Simulation summary

Task: estimate the r2SCAN result for a slab model of the (101) surface of Co2Sr3O4Cl2 (thickness ≈ 8 Å) (remark: doubtful).
Answer: workfunction 3.7 eV

Q: What does HISS give for neutral As_Nb (site 1 of 6) in Nb3TaAsP3 (Cm) (simulation box of 32 atoms)?
A: The N(E) within ~0.4 eV of EF is 0.234 states/eV per atom.

Task: estimate the PBE0 result for neutral antisite vanadium on the Sb sublattice in SbVO4 (I4_1md) (simulation box of 24 atoms).
Answer: total magnetization of the cell 8 μ_B and largest local magnetic moment (spin contribution) 1.631 μ_B

Q: What does PBEsol give for Pt_Bi (7-fold site) in beta-NbBiO4 (dopant: Pt, 25%)?
A: The total magnetization of the cell is 1 μ_B and the largest local magnetic moment (spin contribution) is 0.383 μ_B.